Computed values

ScNiGa (space group #189), +3% [1-100] uniaxial strain, lateral dimensions fixed by r²SCAN => σ_uniaxial (tensile > 0) 5.020 GPa
In7AlSb8 (space group #25), -4.5% axial strain in the [001] direction by PBEsol => σ_uniaxial (tensile > 0) -3.592 GPa